Compound  Space group  Case  Method  Remark  Result
Ru(0001) with one hcp-bound O atom per four top-layer Ru atoms (2×2 periodicity)  -  C atom (in CH3O; bonded to 3 H and O) of the adsorbed product of the step MeOH → OMe* + H* (MeOH dissociates at a bond to H), coverage 0.99 per nm²  r²SCAN ΔSCF on r²SCAN+rVV10 geometries  not checked against measurements; the product may have lower forms  core-level C 1s binding-energy shift (relative to C bonded to 3 H and O in gaseous MeOH, after adding the adsorbate-free surface's work function) -1.49 eV; initial-state part of the C 1s shift (relative to C bonded to 3 H and O in gaseous MeOH, after adding the adsorbate-free surface's work function) 1.25 eV; final-state (screening) part of the C 1s shift (relative to C bonded to 3 H and O in gaseous MeOH, after adding the adsorbate-free surface's work function) -2.74 eV
a-In–Ga–Zn–O with cation ratio In:Ga:Zn = 2:3:1  -  O atom (bonded to 1 In and 2 Ga at 1.80 to 2.10 Å), defect-free, quenched sample 6  LAK on r²SCAN geometries  such values missed their lab check; a learned potential made the glass  C_Q(¹⁷O) 4.40 MHz
uncovered (110) face of tungsten  -  C atom (bonded to 3 H and N; one of 6 alike) of intact adsorbed ZrCp(NMe2)3, coverage 0.88 per nm²  PBEsol ΔSCF on r²SCAN+rVV10 geometries  its lab check passed, but had no case like this; partly dissociated, with a bond stretched by over 18%  C 1s BE (vs. EF, one-point calibration to experiment) 285.49 eV
bare monoclinic ZrO2(-111)  -  reaction Zr* + 4 iPrOH(g) → Zr vacancy holding 4 H + Zr(OiPr)4(g) at a top Zr atom (originally bonded to 6 O), 1.33 nm² cell  rev-vdW-DF2//r²SCAN+rVV10  r2SCAN+rVV10 missed its lab check on which materials etch; the last uptake includes an O atom's return to its site  energy of the overall reaction per atom removed -0.71 eV
non-crystalline In-Zn oxide of metal composition In:Zn = 1:2  -  O atom (neighbours Zn at 1.99 Å (which has 4 O), Zn at 2.01 Å (4 O), Zn at 2.01 Å (4 O), In at 2.08 Å (4 O); 2.63 Å from the defect) at an O vacancy (charge 0; the missing O was bonded to 2 In and 1 Zn; nearest metals In at 1.6 Å, Zn at 1.6 Å, In at 2.1 Å, Zn at 2.9 Å and Zn at 3.2 Å)  LAK ΔSCF on r²SCAN geometries  not checked against measurements; a learned potential made the glass  O 1s XPS binding energy shift vs. the mean over O atoms in the defect-free film -0.11 eV
alpha-Al2O3  -  Ta_Al, charge +1, spin 1/2, about C1 symmetry, nucleus: O with 3 Al at 1.84 to 2.01 Å and 1 Ta at 1.99 Å, 1.99 Å from the atom with the most spin  PBEsol on HSE06 geometries  -  ¹⁷O Fermi contact term 1.14 MHz; axial component of the ¹⁷O hyperfine tensor, (A∥ − A_iso)/2 -8.01 MHz; ¹⁷O CQ 1.67 MHz; local spin population from Voronoi analysis 0.074 electrons
the reaction CH2CHCH2* → CH2CHCH* + H* on Al/Ir-terminated IrAl(110) precovered with 3.9 Al per nm²  -  1.02 nm² cell  rev-vdW-DF2  the barrier may be too high, as the path starts above the reactants' lowest state  TS C···H distance (bond cleavage) 1.34 angstrom; ν_imag of the transition state (magnitude, slab frozen) 867 1/cm; net charge on the adsorbate at the saddle point (Bader partitioning) -1.19 e; ZPE correction to Ea,fwd -0.16 eV
diamond (C)  -  Ge_C-C_i associate, charge +1, spin 1/2, about C1 symmetry, nucleus: C with 3 C at 1.39 to 1.50 Å and 1 Ge at 1.82 Å, 2.13 Å from the atom with the most spin  PBEsol on HSE06 geometries  -  isotropic ¹³C hyperfine coupling constant 49.5 MHz; ¹³C anisotropic hyperfine parameter b (A∥ = a + 2b) 7.51 MHz; local spin population from Voronoi analysis 0.060 electrons
reconstructed OH-terminated amorphous SiO2 surface with 0.7 HCl/nm² added  -  recoil ejection of HCl from the surface, kick along the outward normal to the group HCl as a whole, which has no covalent bonds to the surface and whose Cl lies 0.22 Å below the highest atom, 1.45 nm² cell at 0 K  r²SCAN  a learned potential made the glass; on a coarse k-mesh that may miss the band edges  calculated bandgap (Eg) of the slab model before recoil momentum is imparted 6.50 eV
GaN(10-10) fully covered with Ga-NH2 and N-H groups (one NH2 per top Ga, one H per top N)  -  C atom (in CO; bonded to O, and to N and Ga of the surface) of reacted CO (turned into CH2NO (with NH2 from the slab, on Ga)), coverage 1.01 per nm²  r²SCAN ΔSCF on r²SCAN+rVV10 geometries  not checked against measurements; other products may be lower; less sure, as electrons probably drifted into a level that the hole pulls down  chemical shift ΔEb of the carbon 1s binding energy relative to carbon bonded to oxygen in CO vapour -5.32 eV; final-state term of ΔBE(C 1s) vs. gas-phase CO (reference C bonded to O) -4.34 eV
β-Ga2O3  C2/m  Al on Ga's site next to Ti on Ga's site, charge 0, spin 1/2, on the Ga site with 6 O at a mean 2.00 Å and the Ga site with 6 O at a mean 2.00 Å, about C1 symmetry, nucleus: O with 2 Ga at 1.82 to 1.93 Å and 1 Ti at 2.01 Å, 2.01 Å from the atom with the most spin  r²SCAN on HSE06 geometries  the sign means little, as η is near 1  ¹⁷O CQ -3.73 MHz
rhombohedral Sb2Te3  R-3m  Br_Te, on the 3a site with 6 Sb neighbours at a mean 3.17 Å  DD-RSH-CAM  this method missed its lab check  upper limit of the stable charge-state range 1 e; minimum stable charge state 0.00 e
CoSi2  Fm-3m  interstitial F, having pushed one Co off its site  r²SCAN  -  relaxation volume V_rel calculated with a supercell of 192 lattice sites 11.6 Å3; minimum interatomic distance between the defect atom and Si 1.87 angstrom; Q_Bader(F), defect atom -0.99 e
the reaction CH3NH* → CH3* + NH* on Al-terminated Ni2Al3(10-11)  -  -  r²SCAN+rVV10//rev-vdW-DF2  the same calculation in rev-vdW-DF2 missed its lab check  activation barrier relative to the adsorbed reactant 2.34 eV
zincblende ZnSe  F-43m  Pb_Zn  HSE06  -  0–0 transition energy for electron capture starting from charge state +1 1.44 eV; relaxation energy for electron capture in charge state +1 0.34 eV; average phonon energy for electron capture in charge state +1 23 meV; lower limit of the Huang-Rhys parameter for electron capture at q = +1 14.8; classical electron capture barrier ΔEb (initial charge +1) 0.88 eV; Eem (radiative e⁻ capture, initial charge +1) 1.10 eV
restructured a-Si3N4 with NH2 and NH  -  one impact of a neutral 35 eV Ar atom, incident along the normal, aimed at a point 0.1 Å from the highest Si atom, on a line that passes 0.60 Å from H 0.7 Å above the top and 0.66 Å from N at the top, slab at 0 K  r²SCAN molecular dynamics  not checked against measurements; the total energy wasn't well conserved; one trajectory, not a mean; a learned potential made the glass  reflected Ar kinetic energy 0.85 eV; reflected Ar energy as a percentage of its incident energy 2.4 %
Pt(111)-(2×2) with 0.25 ML of O in fcc sites  -  surface O atom (bonded to H and 2 Pt; 0.5 Å above the adsorbate-free surface's top heavy atom) beside the adsorbed product of the step RuCp2 → C10H9Ru* + H* (RuCp2 dissociates at a C-H bond of a ring), coverage 0.94 per nm²  r²SCAN on r²SCAN+rVV10 geometries  the program warned about the relaxation's electronic state; the product may have lower forms  Bader atomic charge q(O) in the electronic ground state -1.01 e; final-state Bader charge of O, including the core-hole charge -0.77 e
WSe2 monolayer  -  one impact of a neutral 25 eV H atom, incident along the normal, on a line that passes 0.51 Å from Se at the top and 1.48 Å from W 1.7 Å below the top, slab at 0 K, depths below the host's highest atom, negative above it  r²SCAN molecular dynamics  the pseudopotentials make the closest collision's repulsion too low; one trajectory, not a mean  Ek(projectile) at t = 15.5 fs 23.33 eV
a-In–Ga–Zn–O with cation ratio In:Ga:Zn = 4:1:1  -  O atom (bonded to 2 In and 1 Ga; 1.60 Å from the defect) at interstitial H (charge +1; as a hydroxyl; nearest metals In at 2.5 Å, In at 2.6 Å, In at 2.6 Å, In at 2.7 Å and Ga at 2.8 Å)  HSE06 on r²SCAN geometries  such values missed their lab check; a learned potential made the glass  C_Q(¹⁷O) 2.79 MHz
non-crystalline In-Zn oxide of metal composition In:Zn = 1:5  -  O atom (bonded to 2 In and 2 Zn; 3.12 Å from the defect) at an O vacancy holding one H (charge +1; as H on metal; the missing O was bonded to 2 In and 1 Zn; nearest metals Zn at 2.0 Å, In at 2.1 Å, In at 2.5 Å, Zn at 2.8 Å and Zn at 3.2 Å)  LAK on r²SCAN geometries  such values missed their lab check; a learned potential made the glass  C_Q(¹⁷O) -2.31 MHz
a-In–Ga–Zn–O with cation ratio In:Ga:Zn = 1:1:2  -  Ga atom (bonded to 4 O; 3.38 Å from the defect) at an O vacancy holding one H (charge -1; as H on metal; the missing O was bonded to 2 Ga and 1 Zn; nearest metals Ga at 1.5 Å, Ga at 1.7 Å, Zn at 2.1 Å, Zn at 3.2 Å and Zn at 3.4 Å)  r²SCAN  such values missed their lab check; a learned potential made the glass; metals trap two of the electrons, and in HSE06 such forms are almost never as stable as charge +1  ⁷¹Ga quadrupolar coupling constant C_Q 7.2 MHz; EFG tensor asymmetry 0.63
fluorinated rutile SnO2(110) slab with 9.3 surface F per nm²  -  reaction Sn(C2H5)2* + 2 F* → Sn vacancy + SnF2(C2H5)2(g) at a top Sn atom (originally bonded to 5 O and 1 F), 1.29 nm² cell  r²SCAN+rVV10  not checked against measurements; a state may be metastable; sensitive to the slab's thickness  energy change on desorption of the etch product 3.11 eV
(CH3)3CNH2(ad) → CH3C(CH2)(CH3)NH2(ad) + H(ad) on Mo(110) with toluene precoverage 1.1 nm⁻²  -  1.75 nm² cell  harmonic transition-state theory on r²SCAN+rVV10//rev-vdW-DF2  the same calculation in rev-vdW-DF2 missed its lab check on clean surfaces' barriers; may be too fast, as any rise to the separated fragments isn't counted  log10 of the forward rate constant in s⁻¹ at 200 °C 6.6; log10 of the forward rate constant in s⁻¹ at 300 °C 7.6; log10 of the forward rate constant in s⁻¹ at 400 °C 8.3
wurtzite Al0.67Sc0.33N(0001) capacitor with short-circuited Mo(110) electrodes  -  8 cation planes thick, ordered alloy with zigzag chains of the rarer cation, bcc Mo strained to fit the film, abrupt single-domain model, with 1/3 N removed and 1/3 O added for each outermost cation at its top interface, polarized away from the top interface  PBEsol with a finer k-mesh on r²SCAN+rVV10 geometries  not checked against measurements; includes any change in the interface's reconstruction  energy of replacing N at the stoichiometric interface, relative to N2 and O2 at 0 K, uncorrected -2.47 eV per N replaced